cubic RuCoGa2(110) slab (Fm-3m, no. 225), 4.1 Å slab by HSE06 hybrid DFT → magnetic moment 0.53 μ_B/atom
orthorhombic ThCrS3(100) slab (Pnma, no. 62), 7.1 Å slab by GGA-PBEsol (remark: not the ground state) → magnetic moment 0.80 μ_B/atom